Calculated properties

tetragonal ZrHfO₄ (space group P4̄m2, no. 115) (lattice fixed to that of ZrTiO₄) was studied in PBEsol0, where its theoretical electronic band gap equals 6.63 eV. Within GGA-PBEsol, tetragonal LaSc (space group P4/mmm, no. 123) (remark: without LO-TO splitting) is found to have a highest Γ-point phonon frequency of 165 1/cm. trigonal Sn₂SSe₂Te (space group P3m1, no. 156) was studied in PBE+D3(BJ), where its mass density equals 5.951 g/cm^3, its average nearest-neighbor distance ⟨dNN⟩ equals 2.774 angstrom, its lattice parameter a equals 3.826 angstrom, its cell parameter along the c axis equals 12.21 angstrom and its average nearest-neighbor distance at the 6-coordinate Sn site equals 2.913 angstrom. monoclinic CuSbBr₄ (space group P2/m, no. 10) was studied in DFT-LDA (remark: doubtful), where its low-frequency dielectric constant equals 32.3. tetragonal Fe₆CoPt (space group P4/mmm, no. 123) (biaxially strained by +2% in the (001) plane) was studied in GGA-PBEsol, where its electronic DOS in a window of about ±0.2 eV centered on the Fermi energy equals 0.619 states/eV per atom, its spin polarization near EF equals -42.41 %, its largest atomic spin magnetic moment equals 2.700 μ_B and its avg. in-plane stress (+ = tension) equals 4.067 GPa. Within r²SCAN, monoclinic TiMoN₂ (space group Cc, no. 9) is found to have a V/N of 9.9 Å3/atom. Within GGA-PBE, Y2HfTiO7 (space group Cm) (-3% biaxial strain in the (010) plane) is found to have a lattice parameter a of 6.616 angstrom, a b-axis length of 9.905 angstrom, a cell parameter along the c axis of 5.284 angstrom, a mass density of 5.037 g/cm^3, an average nearest-neighbor distance ⟨dNN⟩ of 1.950 angstrom and a shortest center-to-vertex distance in the Ti coordination polyhedron of 1.784 angstrom. Within GGA-PBEsol, FeSeO4 (space group Cmcm) (remark: not the ground state) is found to have an electronic DOS in a window of about ±0.4 eV centered on the Fermi energy of 0.429 states/eV per atom, a spin polarization near EF of -78.35 % and a largest atomic spin magnetic moment of 1.562 μ_B. Within GGA-PBE, trigonal LiMgAlF₆ (space group P3̄1c, no. 163) is found to have a theoretical direct gap Eg,dir of 7.570 eV. Within GGA-PBEsol, trigonal MgZn₂PAs (space group P3m1, no. 156) (remark: without LO-TO splitting) is found to have a highest Γ-point phonon frequency of 263 1/cm. hexagonal HfMn₆Ge₆ (space group P6/mmm, no. 191) was studied in GGA-PBEsol, where its V/N equals 13.5 Å3/atom. Within PBE+D3(BJ), Cu2SnP2Cl2 (space group Fmm2) (-1.2% uniaxial strain along [001]) is found to have a V/N of 20.4 Å3/atom.